## bare TiN(100), reaction BuPO3H2 → O2P(OH)Bu* + H* (by O-H scission, with the H going to the surface's N; BuPO3H2 = butylphosphonic acid), 1.16 nm² cell
rev-vdW-DF2//r²SCAN+rVV10 results
remark: not checked against measurements
ΔE_rxn (separated reactants → adsorbed products): -2.26 eV

## gas-phase dissociation AlCl2(StBu)⁻ → AlCl2 + StBu⁻
ωB97M-V//ωB97X-D3(BJ) results
remark: not checked against measurements
D(0 K): 2.79 eV

## Co at the Σ5 (210)[001] symmetric tilt grain boundary of Rh (fcc), substituted for Rh, areal solute concentration 3.1 atoms/nm²
DFT (LDA) results
Co dopant magnetic moment: 1.47 μB

## gas-phase ion-pair formation e⁻ + GeH3(SMe) → GeH3⁺ + SMe⁻ + e⁻
B2GP-PLYP-D3(BJ)//ωB97X-D3(BJ) results
remark: not checked against measurements
thermochemical threshold at 0 K: 9.32 eV

## gas-phase ion-pair formation e⁻ + tBuSH → StBu⁺ (rearranged) + H⁻ + e⁻, parent molecule: tert-butanethiol
r²SCAN-D4//ωB97X-D3(BJ) results
remark: not checked against measurements
thermochemical threshold at 0 K: 9.18 eV

## amorphous SiO2 with 4.1 OH nm⁻² after the reaction O-H* + WF6 → O-WF5* + HF, H2 adsorbed, 1.45 nm² supercell
r²SCAN+rVV10 results
remark: one patch of a glass that a learned potential made; the reference surface relaxed to a lower form; the slab has a lower form
adsorption-induced change in cell dipole moment, positive with the positive end outward: -0.02 e Å
ZPE correction to the adsorption energy: 0.05 eV
harmonic ΔS of adsorption at 250 °C and 1 bar: -68 J/(mol K)

## cluster of 6 In atoms on Ru(0001), most stable structure located, not reacted with the substrate
r²SCAN+rVV10 results
remark: this method missed its lab check; a larger cell may hold a lower, longer shape
per-atom atomization energy of the supported cluster, to free atoms and the bare surface: 3.70 eV
fragmentation energy into adsorbed clusters of 4 and 2 atoms: 0.56 eV
fragmentation energy into adsorbed clusters of 3 and 3 atoms: 0.41 eV

## amorphous mixed oxide of indium, gallium and zinc in the atomic proportions 3:1:2, O atom (bonded to 3 In at 2.05 to 2.13 Å), sample 7, generated by quenching, no defect introduced
LAK on r²SCAN geometries results
remark: such values missed their lab check; a learned potential made the glass
electric quadrupole coupling constant C_Q of the O-17 nucleus: 3.35 MHz

## beta-Si3N4 [P63/m], S on N's site, charge -2, spin 1/2, on the N site with 3 Si at a mean 1.74 Å, about C1 symmetry, nucleus: Si with 4 N at 1.71 to 1.75 Å, 3.04 Å from the atom with the most spin
PBEsol on HSE06 geometries results
remark: this charge is never the stable one
net unpaired spin inside the atomic Voronoi polyhedron: 0.018 electrons

## gaseous BCl(NH2)2⁺, doublet, cation of: diaminochloroborane
ωB97X-D3(BJ) results
net Hirshfeld charge on the B atom: 0.26 e
net Hirshfeld charge on the Cl atom: 0.02 e
net Hirshfeld charge per NH₂ group: 0.36 e
Hirshfeld spin population on the B atom: -0.01
Hirshfeld spin population on the Cl atom: -0.02
net Hirshfeld spin per NH2 fragment: 0.52

## CoSi2 [Fm-3m], dissolved Au, rich limits set by the pure elements or spontaneous vacancies, ignoring other compounds
DFT (r2SCAN) results
remark: this method missed its lab check; this route is in doubt
activation energy for Si-vacancy-mediated diffusion at equilibrium under Co-rich conditions, referenced to the most stable site: 2.51 eV
equilibrium activation energy for diffusion by the Si vacancy mechanism, relative to its most stable site (Si-rich limit): 4.64 eV

## C [Fd-3m], N on C's site next to S on C's site, charge +1, C3v symmetry
PBEsol at r²SCAN's lattice results
mean separation of the defect's nitrogen atom from 3 neighbouring carbon atoms: 1.445 Å
mean separation of the defect's sulfur atom from 3 neighbouring carbon atoms: 1.681 Å

## Si dangling bond (backed by three O) with added H near the interface of SiO2 on Si(001) (model 4), depth in a-SiO2 = 3.3 Å, relative to interface 1
hybrid DFT (HSE06) results
remark: one site in one model; its depth differs with its charge; a lower structure may be missing; this method missed its lab check
reaction energy ΔE for passivation with a reservoir of H2 molecules (Fermi level in the middle of the silicon band gap, negative when exothermic): -1.70 eV

## NiSi (nickel monosilicide) [Pnma], self-supporting film (orientation (100), thickness 0.77 nm), 12 atomic planes, both surfaces ending in Si 0.87 Å above the adjacent Ni plane as cut, ordered H overlayer adsorbed on the upper surface at 5.4 atoms nm⁻², current in the [010] direction at 300 K, from atomic-sphere projections
DFT (r2SCAN) results
G_ads/G_total (ballistic, adsorbed H): 0.4 %
layer-resolved ballistic conductance fraction (layer 1 from the top, Si plane): 5.0 %
layer-resolved ballistic conductance fraction (layer 2 from the top, Ni plane): 10.5 %
layer-resolved ballistic conductance fraction (layer 3 from the top, Ni plane): 11.7 %
layer-resolved ballistic conductance fraction (layer 4 from the top, Si plane): 2.3 %
layer-resolved ballistic conductance fraction (layer 5 from the top, Si plane): 2.8 %

## gas-phase dissociation HiPr-fmd → (CH3)2CHNCHNH + iPr, parent molecule: N,N'-diisopropylformamidine
ωB97M-V//ωB97X-D3(BJ) results
remark: not checked against measurements
bond strength (BDE, 0 K): 3.43 eV

## formation of Rh(CH2CHCH2)(SiH3)2(CO)2 from Rh(CH2CHCH2)(CO)2 and Si2H6 by gas-phase oxidative addition
r²SCAN-D4//ωB97X-D3(BJ) results
remark: the same calculation in ωB97M-V missed its lab check on transition metals' reaction enthalpies
enthalpy of reaction at 298 K: -60.7 kJ mol⁻¹

## InNi2Sc [Fm-3m]
DFT (r2SCAN) results
remark: not checked against measurements
spin-summed Fermi surface area: 33.3 Å⁻²
average carrier speed at the Fermi level: 5.41 ×10⁵ m/s
Fermi-level DOS per atom: 0.585 states/(eV atom)

## wurtzite GaN with Ca on 25% of the cation sites and Ge on 25% of the cation sites, stress-free, one quasi-random Ga24Ca12Ge12N48 cell
r²SCAN+rVV10 results
cell volume per cation: 25.22 Å^3
c/a: 1.588
internal parameter u averaged over the cell: 0.3834

## Ge–Sn bond oxidation in Ge(OH)3-SnH3 (GeSn cluster model) by aqueous H2O2, 3 extra explicit H2O, [etchant] = 1 M, multistep oxidation pathway
B3LYP-D4/C-PCM results
remark: this method missed its lab check
Gibbs free energy increase at 25 °C between the two points that define the ωB97M-V barrier: 99.8 kJ mol⁻¹

## amorphous mixed oxide of indium, gallium and zinc in the atomic proportions 1:3:6, O atom (bonded to 1 In, 1 Ga and 2 Zn; 3.79 Å from the defect) at interstitial H (charge -1; as H on metal; nearest metals Ga at 1.7 Å, Zn at 1.8 Å, Ga at 2.2 Å, Ga at 2.6 Å and In at 3.5 Å)
DFT (r2SCAN) results
remark: not checked against measurements; a learned potential made the glass; usually not the lowest form at this charge; without the cell's charged background, about 0.2 eV higher per unit of positive charge; with the core hole its sign may differ
O 1s binding energy shift without final-state effects, relative to the O average in the defect-free film: -0.23 eV
defect-induced initial-state shift in the O 1s binding energy of the same atom: 0.04 eV

## As2Se3 (arsenic selenide) [C2/m], As-site Hf, 4i site, CN = 6 (Se), d_avg = 2.68 Å, each μ equal to that of the pure element
r²SCAN+rVV10 with HSE06 band edges results
remark: not checked against measurements
formation energy with the Fermi level at midgap: -3.85 eV
ground-state defect charge for E_F − E_V = E_g/2: 1 e

## the first transition state in the aqueous cleavage of the Si-N bond of SiF3-NHSiH3 (a cluster model of silicon nitride) by H3PO4 with H3O⁺, 3 further explicit waters, etchant at 1 mol/L, its parts already together, associative path; at this point: Si-O forms
ωB97M-V/SMD//B3LYP-D4 results
WBI of the Si–N bond to the leaving group: 0.86
intrinsic atomic orbital (IAO) charge on the Si center: 2.01 e
IAO partial charge of the leaving nitrogen atom: -1.20 e
Si-O Wiberg bond order (forming bond): 0.22

## free-standing (101) slab of polar orthorhombic (Pca21) Hf0.5Zr0.5O2 with 8 cation layers, c is the polar axis, cation planes alternate between Hf and Zr, in-plane strain +1.5% (biaxial), nothing adsorbed
PBEsol on r²SCAN+rVV10 geometries results
remark: not checked against measurements; it may have no barrier to the lower form; only metastable
electron potential energy in vacuum outside the positive polar surface minus that outside the negative one: -1.51 eV

## gaseous MgH(OEt)⁻, doublet, anion of: ethoxohydridomagnesium
ωB97X-D3(BJ) results
net Hirshfeld charge on the Mg atom: -0.09 e
Hirshfeld net atomic charge of the lone H substituent at the central Mg: -0.32 e
q_Hirshfeld(OEt): -0.59 e
Hirshfeld spin population on the Mg atom: 0.83
Hirshfeld spin density on the terminal H of the central Mg atom: 0.07
Hirshfeld spin on the OEt group: 0.10

## gas-phase reaction Hf(CH3)2Cp2 + Si(OH)2(OSiH3)2 → Hf(OSi(OH)(OSiH3)2)(CH3)2Cp + CpH, second reactant: a molecular model of a geminal silanol; surface modeled: silica
transition-state theory with Eckart tunneling on r²SCAN-D4//ωB97X-D3(BJ) results
remark: not checked against measurements; part of the path wasn't followed, so the barrier may be higher
log₁₀ of the second-order rate constant (cm³ molecule⁻¹ s⁻¹) in the infinite-pressure limit at 100 °C: -22.6
log₁₀ of the second-order rate constant (cm³ molecule⁻¹ s⁻¹) in the infinite-pressure limit at 200 °C: -21.6
log₁₀ of the second-order rate constant (cm³ molecule⁻¹ s⁻¹) in the infinite-pressure limit at 300 °C: -20.9
log₁₀ of the second-order rate constant (cm³ molecule⁻¹ s⁻¹) in the infinite-pressure limit at 400 °C: -20.4

## amorphous mixed oxide of indium, gallium and zinc in the atomic proportions 1:2:1, In atom (neighbours O at 2.04, 2.07, 2.12, 2.15 and 2.18 Å; nearest metal In at 3.14 Å; 2.37 Å from the defect) at an O vacancy (charge +2; the missing O was bonded to 2 In and 1 Ga; nearest metals In at 2.4 Å, Ga at 2.6 Å, Ga at 2.8 Å, In at 3.0 Å and Ga at 3.2 Å)
r²SCAN ΔSCF results
remark: not checked against measurements; a learned potential made the glass; without the cell's charged background, about 0.2 eV higher per unit of positive charge
ΔBE(In 3d) relative to the In mean in the defect-free film: 0.00 eV

## BSG (Si30B8O72, B:Si = 4:15), reaction Si-O + H2O → Si-OH + H-O of one molecule with one Si-O bond, at one 1.63 Å bond picked for a low transition state and for a low product, with the attacked Si bonded to 4 O, and the leaving O to 1 B and 1 Si at an angle of 137° to the bond
r²SCAN+rVV10 results
remark: the glass is a bond-switching model
theoretical gamma-point energy gap of the simulation cell before exposure to the molecule: 6.21 eV
theoretical Γ–Γ gap of the periodic cell at the reactant-complex geometry: 5.79 eV
theoretical E_g (Γ point, TS): 6.11 eV
theoretical Γ-point band gap of the product supercell: 6.29 eV

## Mo(110) carrying one adatom, reaction Mo(hfac)2* + Hhfac(g) → Mo(hfac)3* + 0.5 H2(g) at the added Mo atom (originally bonded to 4 Mo), 1.75 nm² surface cell
r²SCAN+rVV10 results
remark: not checked against measurements; a state may be metastable; crowded by its periodic images
reaction energy of ligand uptake: -3.08 eV

## monoclinic hafnia, W–H defect pair (W_Hf–H_i), lowest-energy configuration for each charge state
DD-r²SCAN results
remark: the supercell may bias an open shell's anisotropy; not checked against measurements
dE_f/dε_∥ ((001) biaxial strain, tension positive, charge state +1, E_F = E_VBM): 15 meV/%
linear coefficient of E_f(ε) for uniaxial stress in the [100] direction, ε > 0 in tension, charge state +1, ε_F at the VBM: 27 meV/%

## bare W(110) versus amorphous SiO2 with 4.1 OH per nm², initial uptake of (cyclopentadienyl)tris(dimethylamido)hafnium after the inhibitor N,N-dimethylaniline (100 Pa; a layer with a one-molecule gap in each cell wherever it stays), precursor at 10 Pa
transition-state theory on r²SCAN+rVV10 (no better than guessing on published processes) results
remark: this method missed its lab check on sticking probabilities; first steps on ideal surfaces, not a film's selectivity; one patch of a glass that a learned potential made; the slab has a lower form; this approach missed its lab check on selectivity
log10 of the uptake rate ratio of W(110) to SiO2 at 150 °C: 0.0
log10 of the uptake rate ratio of W(110) to SiO2 at 250 °C: 0.0
log10 of the uptake rate ratio of W(110) to SiO2 at 350 °C: 0.0

## *Ti(CH3)Br3 → *TiBr3 + *CH3 on the Al-terminated (110) facet of Al3Ti
r²SCAN+rVV10//rev-vdW-DF2 results
remark: this method puts whole depositions too far uphill; may include the slab's own magnetism; the program warned about an electronic state
Δ_rE for separately adsorbed species: 0.22 eV

## native oxide of tungsten, modeled as amorphous WO3 with 4.1 OH per nm², inhibitor layer of acetic acid (bound by AcOH + OH* → C2H3O2* + H2O), 1.46 nm² supercell
optB88-vdW//r²SCAN+rVV10 results
remark: r2SCAN+rVV10 missed its lab check on layers' densities and losses; one patch of a glass that a learned potential made
incremental reaction energy per molecule from 0 to 0.7 molecules per nm²: -0.26 eV
incremental reaction energy per molecule from 0.7 to 1.4 molecules per nm²: 0.00 eV
incremental reaction energy per molecule from 1.4 to 2 molecules per nm²: -0.08 eV
incremental reaction energy per molecule from 2 to 2.7 molecules per nm²: 0.08 eV